First-principles data

[DFT (LDA)] NbPt3S8 (P-3m1) (remark: doubtful: it relaxed to a cell whose proportions differ from the given one's by over 8%): bulk modulus = 59 GPa
[hybrid DFT (HSE06)] Ba5Se4Te (Immm): bulk modulus = 36 GPa
[DFT-PBEsol] La2Ti4CoIr3 (Amm2): bulk modulus = 138 GPa
[PET-OMat-S (machine-learned potential)] LiMgHgBi (F-43m): bulk modulus = 40 GPa